First-principles data

| compound | case | method | remark | result |
|---|---|---|---|---|
| CH<sub>2</sub> adsorbed on Ru(0001) precovered with trimethylenemethane at 2.9 per nm² | 1.02 nm² cell, tmm: trimethylenemethane | rev-vdW-DF2 | this method missed its lab check on clean surfaces | reaction energy of formation from gaseous CH<sub>4</sub> and gaseous H<sub>2</sub> 0.81 eV; shift in adsorption energy vs. the clean surface (positive if weaker) 0.40 eV |
| O vacancy near the amorphous La<sub>2</sub>O<sub>3</sub>/amorphous SiO<sub>2</sub> interface | 4.1 Å into a-La<sub>2</sub>O<sub>3</sub> from interface 1, 4 La neighbors, E<sub>F</sub> = E<sub>VBM</sub>(a-La<sub>2</sub>O<sub>3</sub>), O<sub>2</sub> molecule reference | HSE | one site in one model; a lower electronic state wasn't relaxed; not converged with the cell's size; not checked against measurements | E<sub>f</sub> (q = 0) 6.06 eV |
| atomic hydrogen bound to Mo(110) in the presence of 2.3 preadsorbed acac ligands per nm² | 1.75 nm² cell, acac: acetylacetonate | r2SCAN+rVV10//rev-vdW-DF2 | the same calculation in rev-vdW-DF2 missed its lab check on clean surfaces; the layer has a lower arrangement that the search missed | ΔE<sub>f</sub> (vs. H<sub>2</sub>(g)) -0.89 eV |
| interstitial O near the interface of SiO2 on 4H-SiC(11-20) | 7.4 Å into the 4H-SiC from interface 2, bonded to 1 C + 2 Si at charge +2, bonded to 4 Si at charge -2, Fermi level at the VBM of 4H-SiC, against O2 molecules | HSE | one site in one model; not checked against measurements | E<sub>f</sub> (q = +2) 1.06 eV; E<sub>f</sub> (q = +1) 0.77 eV; E<sub>f</sub> (q = 0) 1.03 eV; E<sub>f</sub> (q = -1) 4.54 eV |
| a Ge vacancy near the interface of SiO2 on Si0.75Ge0.25(110) strained to Si | 2.6 Å into the Si0.75Ge0.25 from interface 2, at a site bonded to 4 Si, Fermi level at the VBM of Si0.75Ge0.25, against Ge | r²SCAN | one site in one model; not checked against measurements | E<sub>f</sub> (q = -1) 3.84 eV; E<sub>f</sub> (q = -2) 4.58 eV |
| interstitial O in amorphous Ga-Zn oxide (Ga:Zn = 2:1) | at a site where it rests at charge 0 as a peroxide ion, with O bonded to Ga at 1.90 Å, and O bonded to Zn at 2.05 Å, Zn at 2.08 Å, Ga at 2.19 Å, Fermi level at the conduction band minimum, against ½O2 | HSE06 (relaxed in HSE06) | a learned potential made the glass; not checked against measurements, and a related check on crystals missed; one site in one model; includes a lasting rearrangement of the glass | E<sub>f</sub> (q = -1) -0.22 eV; E<sub>f</sub> (q = -2) -1.77 eV |
| CH(O)CHCHCHCH ring adsorbed on Rh(100) | - | r2SCAN+rVV10//rev-vdW-DF2 | the same calculation in rev-vdW-DF2 missed its lab check | energy of formation from H<sub>2</sub>O(g), CH<sub>4</sub>(g) and H<sub>2</sub>(g) 4.57 eV |
| PtOCp adsorbed on Pt(111) | - | rev-vdW-DF2 | this method missed its lab check; an adsorbate's ring lies on the surface, and has nearly left its metal | formation energy (reference phases: Pt(s), CH<sub>4</sub>(g), H<sub>2</sub>O(g), H<sub>2</sub>(g)) 6.41 eV |
| CO-precovered Ir(111) (7.8 CO per nm²) with adsorbed HCO | 1.03 nm² of surface per periodic cell | RPBE//rev-vdW-DF2 | the same calculation in rev-vdW-DF2 missed its lab check on clean surfaces; the layer rearranges into a higher form than its reference, and a lower one may exist | energy of formation from CH<sub>4</sub>(g), H<sub>2</sub>O(g) and H<sub>2</sub>(g) 2.47 eV; shift in adsorption energy vs. the clean surface (positive if weaker) 0.68 eV |
| adsorbed CoCl on the silicon-terminated (111) surface of CoSi<sub>2</sub> already bearing 5.4 CH<sub>3</sub> per square nanometer | 1.12 nm² of surface per periodic cell | r2SCAN+rVV10//rev-vdW-DF2 | the same calculation in rev-vdW-DF2 missed its lab check on clean surfaces; the surface itself rearranges | formation energy w.r.t. Co(s) + HCl(g) + H<sub>2</sub>(g) -1.14 eV; shift in adsorption energy vs. the clean surface (positive if weaker) -0.09 eV |
| interstitial O near the interface of Al2O3 on cation-terminated In0.5Ga0.5As(001) | 3.0 Å into the In0.5Ga0.5As from interface 2, the lower cation-terminated (001) face of In0.5Ga0.5As against Al2O3, bonded to 1 As + 1 Ga at charge 0, bonded to 2 Al + 1 Ga at charge -2, Fermi level at the VBM of In0.5Ga0.5As, against O2 molecules | r²SCAN | one site in one model; its depth differs with its charge; not checked against measurements | E<sub>f</sub> (q = -2) -0.29 eV |
| interstitial O near the interface of amorphous ZrO2 on amorphous SiO2 | 0.8 Å into the amorphous ZrO2 from interface 1, bonded to 2 O at charge +2, bonded to 3 Zr at charge -2, Fermi level at the VBM of amorphous ZrO2, against O2 molecules | HSE | one site in one model; the defect moves or rebonds away from this site; not converged with the cell's size; its depth differs with its charge; not checked against measurements | E<sub>f</sub> (q = -2) 4.46 eV |
| F_O in a-In<sub>2</sub>O<sub>3</sub> | former O site (4 × In, originally 2.12, 2.12, 2.18, 2.25 Å), E<sub>F</sub> at CB edge, vs. 1/2 F<sub>2</sub> and 1/2 O<sub>2</sub> | DD-PBE0 | a learned potential made the glass; not checked against measurements; one site in one model | E<sub>f</sub> (q = +1) -1.23 eV |
| O vacancy near the interface of HfO<sub>2</sub>/SiO<sub>2</sub> on Si(001) | 2.3 Å into the amorphous SiO2 from interface 3, the second interface of SiO2 with HfO2, at a site bonded to 2 Si, Fermi level at the VBM of Si, against O2 molecules | HISS | one site in one model; not checked against measurements | E<sub>f</sub> (q = 0) 6.08 eV |
| adsorbed Al(CH<sub>3</sub>)<sub>2</sub> on the Al-terminated (001) surface of θ-CuAl<sub>2</sub> with a hexafluoroacetylacetonate (hfac) precoverage of 2.2 per nm² | 1.83 nm² cell, hfac: hexafluoroacetylacetonate | r2SCAN+rVV10//rev-vdW-DF2 | the same calculation in rev-vdW-DF2 missed its lab check on clean surfaces; the layer rearranges into a lower form than its reference; the layer has a lower arrangement that the search missed; the search may have missed a lower arrangement of the layer | formation energy w.r.t. Al(s) + CH<sub>4</sub>(g) + H<sub>2</sub>(g) 0.61 eV |
| Cl on O's site in amorphous In-Ga oxide (In:Ga = 1:5) | mean over sites, Fermi level at the conduction band minimum, against ½Cl2 and ½O2 | HSE | a learned potential made the glass; not checked against measurements | E<sub>f</sub> (q = +1) 2.49 eV |
| interstitial F near the Si(001)/Si<sub>4</sub>O<sub>5</sub>N<sub>2</sub> interface | depth 0.6 Å in amorphous Si<sub>4</sub>O<sub>5</sub>N<sub>2</sub> measured from interface 2, 1 Si bonds in the +1 charge state, 1 Si bonds in the -1 charge state, E<sub>F</sub> at VBM(Si), chemical potential from isolated F<sub>2</sub> | r²SCAN | one site in one model; includes a wider rearrangement of the stack; its rebonding leaves an atom further out short of a bond; not checked against measurements | E<sub>f</sub> (q = 0) -3.65 eV |
| oxygen vacancy near the a-SiO<sub>2</sub>/β-Ga<sub>2</sub>O<sub>3</sub>(010) interface | 4.3 Å into the amorphous SiO2 from interface 1, at a site bonded to 2 Si, Fermi level at the VBM of β-Ga2O3, against O2 molecules | HISS | one site in one model; not checked against measurements | E<sub>f</sub> (q = +1) 3.51 eV; E<sub>f</sub> (q = 0) 5.44 eV |
| SiCl2N(CH3)2 adsorbed on Ni/Si-terminated NiSi(010) (axes b < a < c) | - | optB88-vdW//rev-vdW-DF2 | the same calculation in rev-vdW-DF2 missed its lab check | formation energy with respect to gaseous CH<sub>4</sub>, NH<sub>3</sub>, SiH<sub>4</sub>, HCl and H<sub>2</sub> -1.95 eV |
| PH<sub>2</sub>(ads) on NiAl(100) with Al termination | - | r2SCAN+rVV10//rev-vdW-DF2 | the same calculation in rev-vdW-DF2 missed its lab check | reaction energy of formation from gaseous PH<sub>3</sub> and gaseous H<sub>2</sub> -1.73 eV |
| Cl interstitial in amorphous InGaZnO<sub>4</sub> (cooling rate 3 K/ps) | at a site where it rests at charge -1 as a chloride ion, with Cl bonded to Ga at 2.43 Å, In at 2.60 Å, Zn at 2.71 Å, Fermi level at the conduction band minimum, against ½Cl2 | DD-PBE0 | a learned potential made the glass; not checked against measurements; one site in one model; includes a lasting rearrangement of the glass | E<sub>f</sub> (q = -1) -1.23 eV |
| CHCHCHC on the mixed aluminum/ruthenium-terminated RuAl (110) surface | - | RPBE//rev-vdW-DF2 | the same calculation in rev-vdW-DF2 missed its lab check | reaction energy of formation from gaseous CH<sub>4</sub> and gaseous H<sub>2</sub> 5.27 eV |
| CH<sub>2</sub>CHCH<sub>2</sub>(ads) on Ni<sub>2</sub>Al<sub>3</sub>(10-11) with Al termination | - | RPBE//rev-vdW-DF2 | the same calculation in rev-vdW-DF2 missed its lab check | reaction energy of formation from gaseous CH<sub>4</sub> and gaseous H<sub>2</sub> 2.49 eV |
| an interstitial O2 molecule in amorphous In-Ga oxide (In:Ga = 3:1) | at a site beside a void where it rests at charge 0 as a triplet O2 molecule, with O bonded to no metal, and O bonded to no metal, Fermi level at the conduction band minimum, against O2 gas | HSE06 (relaxed in HSE06) | a learned potential made the glass; not checked against measurements, and a related check on crystals missed; without dispersion; one site in one model | E<sub>f</sub> (q = 0) 1.62 eV; E<sub>f</sub> (q = -1) 1.17 eV; E<sub>f</sub> (q = -2) 0.95 eV |
| SiCH3 adsorbed on the mixed cobalt/silicon-terminated (100) face of CoSi already covered with 6.8 nitrogen atoms per square nanometer | supercell area of 1.17 nm² | RPBE//rev-vdW-DF2 | the same calculation in rev-vdW-DF2 missed its lab check on clean surfaces; the surface itself rearranges; the layer rearranges into a lower form than its reference; may include a further rebuilding of the surface | energy of formation from CH<sub>4</sub>(g), SiH<sub>4</sub>(g) and H<sub>2</sub>(g) 0.08 eV; shift in adsorption energy vs. the clean surface (positive if weaker) -0.13 eV |
| CH<sub>2</sub>CHCHCH on the mixed hafnium/nitrogen-terminated HfN (100) surface | - | rev-vdW-DF2 | this method missed its lab check | reaction energy of formation from gaseous CH<sub>4</sub> and gaseous H<sub>2</sub> 3.60 eV |
| interstitial oxygen near the interface between amorphous Al<sub>2</sub>O<sub>3</sub> and the underlying amorphous InGaZnO<sub>4</sub> | z = 4.4 Å into a-InGaZnO<sub>4</sub> (z = 0 at interface 1), nearest bonded atoms 2 O at q = +2, 2 Ga and 1 Zn at q = -2, ε<sub>F</sub> = ε<sub>VBM</sub> of a-InGaZnO<sub>4</sub>, μ set by molecular O<sub>2</sub> | r²SCAN | one site in one model; its depth differs with its charge; not checked against measurements | E<sub>f</sub> (q = +1) 0.61 eV |
| interstitial O near the interface of monoclinic HfO2(001) on amorphous SiO2 | 2.2 Å into the monoclinic HfO2 from interface 1, bonded to 2 Hf + 1 O at charge +2, bonded to 2 Hf + 1 Si at charge -2, Fermi level at the VBM of monoclinic HfO2, against O2 molecules | HSE | one site in one model; the defect moves or rebonds away from this site; not checked against measurements | E<sub>f</sub> (q = 0) 1.44 eV |
| atomic Ta adsorbate on Si-terminated TaSi<sub>2</sub>(10-12) with a preadsorbed Si density of 15.7 per nm² | 1.53 nm² of surface per periodic cell | optB88-vdW//rev-vdW-DF2 | the same calculation in rev-vdW-DF2 missed its lab check on clean surfaces; the surface itself rearranges; the layer rearranges into a lower form than its reference; an adsorbed state may be short-lived; the layer is metastable | ΔE<sub>form</sub> vs. Ta(s) -0.08 eV; shift in adsorption energy vs. the clean surface (positive if weaker) -1.03 eV |
| AlH(CH<sub>3</sub>) on Al/Ir-terminated IrAl(110) with 3.9 preadsorbed Al atoms/nm² | 1.02 nm² of surface per periodic cell | RPBE//rev-vdW-DF2 | the same calculation in rev-vdW-DF2 missed its lab check on clean surfaces; an adsorbed state may be short-lived | formation energy relative to Al(s) and CH<sub>4</sub>(g) -0.27 eV |
| atomic C adsorbed on Al-terminated γ-TiAl(110) precovered with 17.5 Al per nm² | 1.37 nm² of surface per periodic cell | optB88-vdW//rev-vdW-DF2 | the same calculation in rev-vdW-DF2 missed its lab check on clean surfaces | reaction energy of formation from gaseous CH<sub>4</sub> and gaseous H<sub>2</sub> 2.00 eV; shift in adsorption energy vs. the clean surface (positive if weaker) 0.82 eV |
| interstitial H in non-crystalline In-Ge oxide of metal ratio In:Ge = 5:1 | averaged over sites, Fermi level at E<sub>C</sub>, chemical potential from ½H<sub>2</sub> | HSE06 (relaxed in HSE06) | a learned potential made the glass; not checked against measurements | E<sub>f</sub> (q = +1) -1.12 eV; ΔE<sub>f</sub> for q = -1, considering only hydridic H for q = -1 1.41 eV |